According to PBEsol+DMFT, a neutral vacant oxygen site in trigonal SrCuTeO₆ in P312 (simulation box of 27 atoms) has a largest lasting moment of a d shell in the paramagnet of 1.197 μB and a largest instantaneous moment of a d shell of 1.353 μB.

According to r2SCAN+SOC, the (100) surface of TiRhPtZn in I-4m2 (6.0 Å film) has a density of states within about 0.2 eV of the Fermi level of 0.764 states/eV per atom.

According to PBEsol, the (101) tetragonal RhAl₈ surface in I4/mmm (10.7 Å thin film) has a surface energy of 1.17 J/m².

At the LAK level, the (010) surface of CaPb4S5 in Immm (8.8 Å film) shows an electron affinity of 2.98 eV.

According to PBEsol, trigonal Mg₅CdSSe₅ in P31m has a hole mass (harmonic mean over directions) of 0.500 m_e, a shear modulus (Hill average) of 14.96 GPa, a Young's modulus (Hill average) of 40.82 GPa, an elastic constant C11 of 71.64 GPa, an elastic constant C12 of 42.69 GPa and an elastic constant C13 of 37.07 GPa.

According to r2SCAN+D3(BJ), trigonal TiPt₄Se₅Te₅ in P3m1 has a lattice constant a of 3.851 Å and a lattice constant c of 27.70 Å.

At the r2SCAN level, the (100) surface of KCuO2 in Cmcm (11.2 Å film) shows an ionization potential of 3.91 eV.

According to PBEsol, Fe substituting for Mn in MnZnGa2 in P4/mmm (1 in 8) has a density of states within about 0.4 eV of the Fermi level of 0.381 states/eV per atom, a spin polarisation near the Fermi level of 9.90 %, a net spin moment of the cell of 0.424 μB and a largest spin moment on one atom of 2.986 μB.

According to MACE-MPA-0 (machine-learned potential), triclinic Cs₂Rb₂K₄PdPt₃Te₈ in P1 has a shear modulus (Hill average) of 7.02 GPa, a Young's modulus (Hill average) of 18.97 GPa, a highest zone-centre vibration of the computed cell of 178.8 cm⁻¹, an energy of mixing from CsRbK2Pt2Te4 and CsRbK2Pd2Te4 in the C2 structure of -1.111 meV/atom, a Poisson's ratio (Hill average) of 0.351 and a longitudinal speed of sound in a polycrystal of 2.407 km/s.

At the HSE06 level, monoclinic In₂AlF₆ in C2/m shows a density of states within about 0.4 eV of the Fermi level of 0.047 states/eV per atom.

According to PBEsol, Zn substituting for Al in LiAlO2 in I41/amd (1 in 10) has a theoretical widest gap near the Fermi level of 5.452 eV and a theoretical gap between filled and empty levels of 0.000 eV.

At the PBEsol level, tetragonal ZrSnSe₄ in I4̄ shows a theoretical widest gap near the Fermi level of 0.833 eV and a theoretical gap between filled and empty levels of 0.833 eV.

At the r2SCAN+SOC level, orthorhombic HfTa₃Si₂ in Fmm2 shows a density of states within about 0.4 eV of the Fermi level of 0.509 states/eV per atom.

At the PBEsol level, orthorhombic Ta₄Nb₂Mo in Cmmm shows a volume of 17.7 Å³ per atom.

According to HSE06, Te substituting for S (next to 1 Ca and 3 Mo) in CaMo6S8 in R-3 (1 in 16) has a substitution energy of 1.07 eV.

According to MACE-MPA-0 (machine-learned potential), triclinic W₃FeS₄ in P1̄ has an energy of formation of -0.34 eV per atom.